Simulation summary

Q: What does LAK on r²SCAN geometries give for an In atom (bonded to 5 O and 1 H; to 6 O without the defect; 1.94 Å from the defect) at an O vacancy holding two H (charge +2; as one H on metal and a hydroxyl; the missing O was bonded to 1 In and 3 Zn; nearest metals Zn at 1.9 Å, In at 1.9 Å, Zn at 2.0 Å, Zn at 3.1 Å and Zn at 3.2 Å) in InGaZnO₄ (amorphous, low density, 4.75 g/cm³) (remark: such values missed their lab check, which had only other elements; a learned potential made the glass)?
A: The indium-115 quadrupolar coupling C_Q is 82 MHz.